Relaxed structures from a DFT study of an N vacancy near the interface of pseudomorphic Al0.5Ga0.5N on GaN(0001)

They can include metastable forms and reference structures, such as a clean host or a free molecule. Learned potentials proposed many of the starting structures, and made any amorphous part.

A periodic cell (Al80Ga240N319, charge +3), relaxed in HSE06:
639
Lattice="12.7344 11.0283 0 -12.7344 11.0283 0 0 0 25.6158" pbc="T T T"
N 0.004 1.838 0.732
N -4.777 4.594 0.683
N -1.59 4.595 0.732
N 1.589 4.593 0.691
N 4.776 4.595 0.733
N -0.002 7.35 0.683
N -6.37 7.352 0.684
N -3.182 7.353 0.727
N 3.185 7.352 0.728
N 6.364 7.351 0.683
N -11.142 10.114 0.732
N -7.962 10.109 0.691
N -4.775 10.111 0.729
N -1.595 10.108 0.681
N 1.593 10.11 0.725
N 4.773 10.108 0.681
N 7.961 10.111 0.728
N 11.14 10.109 0.692
N -9.556 12.864 0.686
N -6.368 12.868 0.733
N -3.188 12.865 0.682
N 0.001 12.868 0.725
N 3.181 12.866 0.68
N 6.369 12.868 0.726
N 9.55 12.865 0.688
N -4.78 15.622 0.683
N -1.591 15.626 0.726
N 1.589 15.625 0.682
N 4.777 15.626 0.726
N -3.182 18.382 0.729
N -0.002 18.381 0.688
N 3.184 18.383 0.732
Ga -3.191 3.675 1.347
Ga -4.78 6.43 1.341
Ga 1.586 6.434 1.346
Ga -6.37 9.186 1.347
Ga -0.006 9.189 1.339
Ga 6.36 9.188 1.34
Ga -1.597 11.945 1.338
Ga 4.769 11.945 1.338
Ga -3.189 14.701 1.34
Ga 3.178 14.701 1.339
Ga -4.782 17.459 1.341
Ga 1.586 17.456 1.346
Ga 0.004 3.68 1.363
Ga 3.178 3.674 1.35
Ga -1.587 6.438 1.357
Ga 4.78 6.438 1.357
Ga -9.546 9.192 1.363
Ga -3.178 9.194 1.354
Ga 3.187 9.195 1.352
Ga 9.552 9.192 1.36
Ga -7.964 11.945 1.35
Ga -4.769 11.95 1.357
Ga 11.135 11.945 1.351
Ga -11.138 11.951 1.369
Ga 1.596 11.951 1.35
Ga 7.961 11.95 1.357
Ga -6.361 14.709 1.361
Ga 0.004 14.707 1.352
Ga 6.371 14.707 1.353
Ga -1.589 17.463 1.357
Ga 4.781 17.463 1.357
Ga -0.006 20.215 1.351
N -3.186 3.675 3.302
N 0.001 3.676 3.313
N 3.18 3.673 3.305
N -4.778 6.433 3.297
N -1.591 6.433 3.308
N 1.589 6.431 3.301
N 4.776 6.433 3.308
N -9.551 9.193 3.313
N -6.371 9.19 3.302
N -3.183 9.191 3.305
N -0.003 9.189 3.296
N 3.184 9.191 3.304
N 6.365 9.189 3.297
N 9.553 9.192 3.31
N -11.142 11.949 3.316
N -7.964 11.947 3.305
N -4.776 11.949 3.308
N -1.595 11.946 3.295
N 1.593 11.949 3.303
N 4.773 11.947 3.295
N 7.961 11.949 3.308
N 11.142 11.947 3.305
N -6.367 14.705 3.31
N -3.186 14.704 3.297
N 0.001 14.706 3.304
N 3.181 14.704 3.296
N 6.368 14.706 3.305
N -4.778 17.461 3.298
N -1.59 17.464 3.308
N 1.589 17.462 3.301
N 4.776 17.464 3.308
N -0.001 20.219 3.305
Ga -0.002 1.838 3.946
Ga -4.777 4.596 3.938
Ga -1.594 4.596 3.94
Ga 1.592 4.596 3.945
Ga 4.774 4.595 3.94
Ga -6.367 7.352 3.939
Ga -3.186 7.352 3.935
Ga 0 7.354 3.939
Ga 3.182 7.353 3.936
Ga 6.367 7.353 3.938
Ga -11.144 10.109 3.946
Ga -7.959 10.11 3.946
Ga -4.776 10.109 3.936
Ga -1.591 10.11 3.936
Ga 1.59 10.11 3.932
Ga 4.775 10.111 3.936
Ga 7.956 10.109 3.936
Ga 11.142 10.11 3.946
Ga -9.551 12.867 3.949
Ga -6.368 12.866 3.94
Ga -3.182 12.867 3.937
Ga -0.002 12.866 3.932
Ga 3.183 12.867 3.935
Ga 6.364 12.866 3.934
Ga 9.55 12.867 3.943
Ga -4.774 15.624 3.938
Ga -1.593 15.622 3.934
Ga 1.592 15.622 3.937
Ga 4.773 15.622 3.934
Ga -3.186 18.379 3.936
Ga 0 18.38 3.942
Ga 3.182 18.379 3.939
N 0 1.837 5.905
N -4.777 4.596 5.894
N -1.592 4.594 5.898
N 1.591 4.594 5.904
N 4.772 4.594 5.898
N -6.368 7.352 5.895
N -3.185 7.352 5.893
N -0.001 7.353 5.895
N 3.182 7.352 5.893
N 6.366 7.352 5.894
N -11.144 10.111 5.905
N -7.961 10.111 5.904
N -4.777 10.109 5.893
N -1.593 10.11 5.892
N 1.59 10.109 5.89
N 4.774 10.11 5.892
N 7.957 10.109 5.893
N 11.143 10.11 5.904
N -9.553 12.866 5.907
N -6.37 12.865 5.898
N -3.185 12.867 5.893
N -0.002 12.866 5.89
N 3.183 12.867 5.891
N 6.366 12.866 5.891
N 9.551 12.866 5.9
N -4.776 15.624 5.894
N -1.593 15.623 5.892
N 1.591 15.623 5.893
N 4.774 15.623 5.892
N -3.185 18.38 5.894
N -0.001 18.382 5.9
N 3.182 18.382 5.898
Ga -3.186 3.677 6.525
Ga -0.002 3.676 6.533
Ga 3.183 3.676 6.534
Ga -4.776 6.434 6.525
Ga -1.593 6.435 6.525
Ga 1.591 6.436 6.525
Ga 4.774 6.435 6.525
Ga -9.553 9.189 6.533
Ga -6.366 9.189 6.525
Ga -3.184 9.19 6.524
Ga 0 9.192 6.523
Ga 3.181 9.192 6.523
Ga 6.365 9.191 6.524
Ga 9.547 9.189 6.525
Ga -11.144 11.947 6.538
Ga -7.96 11.949 6.534
Ga -4.775 11.947 6.524
Ga -1.592 11.948 6.523
Ga 1.59 11.947 6.522
Ga 4.773 11.948 6.523
Ga 7.955 11.947 6.524
Ga 11.142 11.949 6.533
Ga -6.367 14.705 6.525
Ga -3.184 14.704 6.524
Ga -0.001 14.703 6.523
Ga 3.183 14.703 6.523
Ga 6.365 14.704 6.523
Ga -4.777 17.462 6.524
Ga -1.594 17.46 6.524
Ga 1.591 17.459 6.525
Ga 4.775 17.46 6.524
Ga 0 20.218 6.533
N -3.186 3.677 8.484
N -0.002 3.672 8.501
N 3.183 3.672 8.499
N -4.776 6.434 8.483
N -1.593 6.434 8.486
N 1.591 6.435 8.484
N 4.773 6.434 8.486
N -9.556 9.191 8.501
N -6.367 9.19 8.485
N -3.185 9.19 8.485
N -0.001 9.191 8.482
N 3.181 9.191 8.484
N 6.365 9.191 8.482
N 9.547 9.189 8.486
N -11.144 11.947 8.51
N -7.963 11.95 8.499
N -4.776 11.947 8.486
N -1.592 11.947 8.481
N 1.59 11.947 8.482
N 4.773 11.947 8.481
N 7.956 11.947 8.485
N 11.144 11.95 8.499
N -6.367 14.705 8.487
N -3.185 14.704 8.482
N -0.002 14.703 8.484
N 3.182 14.704 8.482
N 6.365 14.704 8.485
N -4.777 17.462 8.483
N -1.594 17.46 8.486
N 1.591 17.459 8.484
N 4.775 17.46 8.486
N 0.002 20.22 8.499
Ga -0.002 1.837 9.13
Ga -4.779 4.597 9.111
Ga -1.6 4.599 9.112
Ga 1.592 4.602 9.111
Ga 4.778 4.598 9.113
Ga -6.367 7.351 9.111
Ga -3.187 7.353 9.113
Ga -0.001 7.356 9.111
Ga 3.181 7.355 9.113
Ga 6.367 7.354 9.11
Ga -11.145 10.109 9.13
Ga -7.954 10.107 9.111
Ga -4.775 10.109 9.113
Ga -1.591 10.111 9.11
Ga 1.589 10.11 9.113
Ga 4.774 10.111 9.11
Ga 7.953 10.109 9.113
Ga 11.137 10.107 9.109
Ga -9.552 12.866 9.129
Ga -6.364 12.868 9.113
Ga -3.181 12.867 9.11
Ga -0.002 12.864 9.112
Ga 3.182 12.866 9.11
Ga 6.361 12.866 9.112
Ga 9.544 12.87 9.109
Ga -4.773 15.625 9.11
Ga -1.594 15.62 9.112
Ga 1.591 15.619 9.11
Ga 4.772 15.62 9.113
Ga -3.187 18.378 9.113
Ga -0.001 18.373 9.109
Ga 3.181 18.373 9.112
N 0.001 1.833 11.123
N -4.777 4.597 11.072
N -1.601 4.598 11.078
N 1.593 4.603 11.074
N 4.777 4.597 11.078
N -6.367 7.352 11.073
N -3.189 7.352 11.077
N 0 7.356 11.072
N 3.18 7.353 11.077
N 6.369 7.355 11.071
N -11.147 10.114 11.123
N -7.953 10.107 11.074
N -4.778 10.108 11.078
N -1.591 10.111 11.07
N 1.588 10.108 11.075
N 4.775 10.111 11.07
N 7.953 10.108 11.077
N 11.137 10.107 11.073
N -9.557 12.864 11.12
N -6.365 12.868 11.078
N -3.18 12.867 11.07
N -0.003 12.864 11.075
N 3.183 12.867 11.069
N 6.36 12.865 11.075
N 9.545 12.87 11.071
N -4.773 15.625 11.072
N -1.595 15.619 11.076
N 1.592 15.622 11.071
N 4.771 15.619 11.076
N -3.188 18.377 11.077
N 0 18.374 11.072
N 3.18 18.372 11.077
Ga -3.193 3.678 11.706
Ga -0.003 3.7 11.684
Ga 3.184 3.697 11.698
Ga -4.778 6.431 11.708
Ga -1.594 6.442 11.695
Ga 1.588 6.444 11.708
Ga 4.778 6.442 11.695
Ga -9.533 9.176 11.684
Ga -6.361 9.184 11.707
Ga -3.18 9.193 11.696
Ga -0.003 9.193 11.708
Ga 3.183 9.196 11.697
Ga 6.359 9.191 11.707
Ga 9.54 9.185 11.696
Ga -11.143 11.948 11.726
Ga -7.942 11.939 11.698
Ga -4.767 11.947 11.695
Ga -1.592 11.946 11.707
Ga 1.592 11.948 11.697
Ga 4.768 11.946 11.707
Ga 7.95 11.947 11.695
Ga 11.117 11.938 11.693
Ga -6.361 14.709 11.696
Ga -3.186 14.701 11.707
Ga 0.001 14.701 11.697
Ga 3.179 14.699 11.708
Ga 6.366 14.704 11.697
Ga -4.781 17.459 11.707
Ga -1.596 17.454 11.695
Ga 1.588 17.452 11.706
Ga 4.78 17.455 11.696
Ga -0.021 20.201 11.693
N 0.023 3.723 13.65
N -9.5 9.187 13.65
N -3.216 3.66 13.683
N 3.161 3.684 13.674
N -4.805 6.416 13.681
N 1.561 6.422 13.682
N -1.564 6.461 13.657
N 4.807 6.461 13.656
N -6.393 9.17 13.682
N -3.152 9.21 13.656
N -0.03 9.176 13.68
N 3.212 9.211 13.655
N 6.333 9.175 13.679
N 9.573 9.204 13.657
N -7.964 11.925 13.674
N -1.619 11.93 13.679
N 4.74 11.93 13.679
N 11.081 11.922 13.673
N -4.736 11.963 13.656
N 1.621 11.965 13.655
N 7.977 11.963 13.655
N -6.334 14.724 13.659
N -3.215 14.684 13.679
N 0.03 14.72 13.656
N 3.152 14.686 13.68
N 6.397 14.72 13.656
N -4.809 17.444 13.68
N 1.561 17.441 13.683
N -1.57 17.47 13.656
N 4.812 17.472 13.657
N -0.053 20.179 13.673
N -11.116 11.964 13.851
Ga -0.102 1.897 14.199
Ga -11.143 9.993 14.199
Al 11.123 10.098 14.25
Al -9.464 12.917 14.202
Al -4.784 4.597 14.255
Ga -1.609 4.621 14.267
Al 1.593 4.613 14.252
Ga 4.795 4.62 14.265
Al -6.365 7.348 14.255
Ga -3.186 7.361 14.267
Al -0.002 7.361 14.255
Ga 3.185 7.364 14.267
Al 6.368 7.359 14.254
Al -7.945 10.103 14.252
Ga -4.767 10.109 14.267
Al -1.591 10.111 14.256
Ga 1.593 10.114 14.269
Al 4.77 10.111 14.256
Ga 7.951 10.11 14.267
Ga -6.337 12.873 14.265
Al -3.176 12.865 14.254
Ga 0.004 12.865 14.269
Al 3.179 12.864 14.256
Ga 6.357 12.867 14.267
Al 9.518 12.87 14.252
Al -4.77 15.625 14.255
Ga -1.591 15.614 14.267
Al 1.59 15.614 14.256
Ga 4.777 15.615 14.268
Ga -3.188 18.376 14.267
Al -0.013 18.351 14.253
Ga 3.195 18.353 14.267
Al -11.145 11.947 16.035
N -9.548 12.868 16.133
N 0.007 1.862 16.212
N -4.809 4.577 16.157
N -1.563 4.613 16.234
N 1.561 4.574 16.159
N 4.808 4.618 16.233
N -6.399 7.335 16.156
N -0.031 7.335 16.156
N 6.337 7.338 16.154
N -3.156 7.37 16.23
N 3.21 7.371 16.231
N -11.119 10.104 16.212
N -7.993 10.095 16.159
N -4.747 10.125 16.231
N -1.624 10.091 16.156
N 1.62 10.127 16.231
N 4.741 10.092 16.156
N 7.987 10.126 16.23
N 11.11 10.091 16.158
N -3.211 12.847 16.154
N 3.149 12.849 16.155
N 9.512 12.848 16.157
N -6.331 12.885 16.233
N 0.03 12.883 16.231
N 6.391 12.883 16.229
N -4.805 15.607 16.157
N -1.564 15.636 16.23
N 1.559 15.604 16.157
N 4.803 15.638 16.23
N -3.156 18.398 16.231
N -0.036 18.357 16.157
N 3.212 18.397 16.234
Ga -3.2 3.676 16.789
Al 0.004 3.689 16.768
Ga 3.182 3.691 16.772
Ga -4.782 6.429 16.795
Al -1.588 6.447 16.784
Ga 1.583 6.442 16.795
Al 4.782 6.452 16.783
Al -9.539 9.188 16.768
Ga -6.366 9.18 16.794
Al -3.174 9.195 16.791
Ga -0.008 9.191 16.797
Al 3.186 9.199 16.792
Ga 6.353 9.189 16.795
Al 9.543 9.188 16.791
Ga -7.948 11.94 16.772
Al -4.755 11.947 16.783
Ga -1.595 11.942 16.796
Ga 4.76 11.942 16.796
Al 7.948 11.947 16.785
Ga 11.115 11.938 16.767
Al 1.596 11.951 16.793
Al -6.353 14.713 16.785
Ga -3.19 14.696 16.794
Al 0.004 14.703 16.792
Ga 3.174 14.695 16.796
Al 6.369 14.705 16.791
Ga 1.583 17.446 16.79
Ga -4.787 17.458 16.794
Al -1.598 17.453 16.785
Al 4.787 17.457 16.784
Ga -0.023 20.201 16.767
N 0.039 3.701 18.679
N 3.164 3.681 18.746
N -1.557 6.469 18.683
N 4.811 6.478 18.682
N -9.51 9.212 18.679
N -3.148 9.212 18.688
N 3.215 9.213 18.689
N 9.585 9.211 18.689
N -7.965 11.928 18.746
N 11.084 11.923 18.745
N -4.719 11.958 18.682
N 1.626 11.969 18.689
N 7.972 11.96 18.683
N -6.332 14.726 18.69
N 0.032 14.725 18.689
N 6.403 14.721 18.688
N -1.577 17.467 18.683
N 4.823 17.473 18.683
N -0.051 20.181 18.745
N -3.214 3.657 18.759
N -4.804 6.416 18.758
N 1.56 6.41 18.759
N -6.403 9.175 18.759
N -0.03 9.173 18.758
N 6.334 9.178 18.757
N -1.616 11.928 18.758
N 4.737 11.929 18.758
N -3.218 14.68 18.757
N 3.152 14.688 18.759
N -4.812 17.445 18.758
N 1.558 17.446 18.759
Al -4.792 4.597 19.33
Al 1.592 4.611 19.344
Ga -1.629 4.662 19.334
Ga 4.834 4.672 19.332
Al -6.364 7.347 19.331
Ga -3.182 7.37 19.332
Al -0.002 7.361 19.331
Ga 3.187 7.373 19.332
Al 6.368 7.366 19.331
Al -7.946 10.103 19.344
Ga -4.758 10.107 19.333
Al -1.593 10.108 19.33
Ga 1.599 10.12 19.331
Al 4.765 10.11 19.33
Ga 7.955 10.111 19.333
Al 11.114 10.094 19.345
Ga -6.271 12.881 19.332
Al -3.169 12.861 19.33
Ga 0.012 12.869 19.331
Al 3.173 12.862 19.33
Ga 6.354 12.87 19.332
Al 9.471 12.868 19.329
Al -4.768 15.627 19.331
Ga -1.588 15.61 19.332
Al 1.585 15.606 19.331
Ga 4.787 15.612 19.332
Al -0.04 18.311 19.329
Ga 3.221 18.314 19.334
Ga -3.186 18.381 19.332
Ga -0.355 2.049 19.457
Ga -11.139 9.697 19.457
Al -9.159 13.093 19.471
N -4.809 4.574 21.221
N 1.557 4.576 21.225
N -6.402 7.332 21.221
N -0.036 7.332 21.221
N 6.332 7.332 21.221
N -7.993 10.089 21.225
N -1.627 10.09 21.221
N 4.74 10.09 21.221
N 11.105 10.088 21.225
N -9.583 12.848 21.216
N -3.219 12.846 21.22
N 3.148 12.848 21.221
N 9.518 12.844 21.216
N -4.812 15.603 21.22
N 1.556 15.607 21.221
N -0.037 18.364 21.216
N 0.026 1.857 21.285
N -1.558 4.61 21.286
N 4.803 4.611 21.286
N -3.153 7.369 21.29
N 3.214 7.37 21.29
N -11.113 10.123 21.285
N -4.746 10.127 21.29
N 1.622 10.128 21.291
N 7.989 10.128 21.291
N -6.34 12.883 21.286
N 0.03 12.885 21.291
N 6.397 12.885 21.29
N -1.563 15.641 21.29
N 4.806 15.643 21.29
N -3.154 18.398 21.29
N 3.214 18.403 21.286
Ga -3.202 3.674 21.874
Al 0.009 3.717 21.9
Ga 3.168 3.714 21.904
Ga -4.783 6.426 21.869
Al -1.587 6.447 21.872
Ga 1.581 6.448 21.873
Al 4.782 6.449 21.873
Al -9.511 9.178 21.9
Ga -6.361 9.175 21.873
Al -3.173 9.195 21.868
Ga -0.01 9.191 21.866
Al 3.188 9.199 21.867
Ga 6.351 9.187 21.868
Al 9.539 9.185 21.873
Ga -7.934 11.916 21.904
Al -4.758 11.947 21.873
Ga -1.598 11.941 21.866
Ga 4.76 11.942 21.867
Al 7.952 11.948 21.872
Ga 11.093 11.917 21.905
Al -11.134 11.953 21.862
Al 1.597 11.952 21.866
Al -6.355 14.712 21.874
Ga -3.193 14.697 21.868
Al 0.005 14.705 21.867
Ga 3.173 14.696 21.867
Al 6.371 14.706 21.868
Ga 1.58 17.446 21.873
Ga -4.789 17.455 21.869
Al -1.595 17.456 21.872
Al 4.788 17.458 21.872
Ga -0.052 20.192 21.905
N -11.108 11.968 23.738
N -3.216 3.656 23.821
N 0.036 3.695 23.769
N 3.148 3.656 23.831
N -4.81 6.414 23.82
N 1.558 6.412 23.823
N -1.556 6.451 23.76
N 4.81 6.451 23.76
N -9.517 9.214 23.769
N -6.403 9.172 23.823
N -3.15 9.211 23.759
N -0.035 9.17 23.82
N 3.219 9.21 23.758
N 6.334 9.171 23.821
N 9.587 9.212 23.761
N -7.995 11.928 23.831
N -1.627 11.928 23.82
N 4.742 11.928 23.82
N 11.11 11.928 23.833
N -4.743 11.969 23.76
N 1.627 11.968 23.758
N 7.996 11.969 23.759
N -6.334 14.724 23.76
N -3.219 14.686 23.82
N 0.035 14.727 23.758
N 3.149 14.687 23.82
N 6.403 14.726 23.758
N -4.81 17.442 23.821
N 1.557 17.445 23.821
N -1.556 17.485 23.759
N 4.808 17.485 23.76
N -0.034 20.201 23.832
Ga 0.006 1.842 24.411
Al -4.783 4.594 24.405
Ga -1.593 4.603 24.407
Al 1.587 4.601 24.421
Ga 4.788 4.604 24.409
Al -6.371 7.349 24.407
Ga -3.179 7.357 24.397
Al -0.005 7.353 24.406
Ga 3.189 7.36 24.399
Al 6.364 7.352 24.405
Ga -11.137 10.113 24.411
Al -7.958 10.103 24.421
Ga -4.767 10.112 24.4
Al -1.595 10.108 24.402
Ga 1.597 10.114 24.394
Al 4.77 10.108 24.403
Ga 7.961 10.113 24.399
Al 11.13 10.103 24.423
Al -9.556 12.864 24.415
Ga -6.353 12.874 24.409
Al -3.185 12.865 24.404
Ga 0.006 12.869 24.393
Al 3.179 12.864 24.401
Ga 6.369 12.871 24.396
Al 9.539 12.868 24.415
Al -4.777 15.623 24.405
Ga -1.586 15.624 24.396
Al 1.587 15.618 24.404
Ga 4.78 15.625 24.396
Ga -3.18 18.382 24.399
Al -0.005 18.37 24.415
Ga 3.189 18.376 24.407
